DFT results

1. NbCu [P4/mmm]: PBEsol Debye temperature from elastic constants 356.4 K